Calculated properties

Q: What does r2SCAN+rVV10 give for a free-standing (001) film of 6 cation layers cut from tetragonal (P42/nmc) HfO2 (indexed on a 3.6 × 3.6 × 5.2 Å cell, 1×2 cell, bare) (remark: not checked against measurements; it may have no barrier to the lower form; only metastable)?
A: The surface energy γ (mean of both faces) is 1.8 J/m2, the ΔE vs. bulk monoclinic (P21/c) is 596.8 meV per cation, the E − E_min (E_min: lowest energy found for this film) is 27 meV per cation and the unsigned vacuum potential jump ΔV_vac between opposite faces is 0.00 eV.

Task: estimate the r²SCAN result for a Ga atom (bonded to 4 O; 3.52 Å from the defect) at an O vacancy holding one H (charge +1; as H on metal; the missing O was bonded to 3 In and 1 Zn; nearest metals Zn at 1.9 Å, In at 2.0 Å, In at 2.4 Å, In at 2.4 Å and Ga at 3.5 Å) in InGaZnO4 (amorphous) (remark: such values missed their lab check; a learned potential made the glass).
Answer: C_Q(⁷¹Ga) -9.8 MHz and quadrupolar asymmetry parameter ηQ 0.73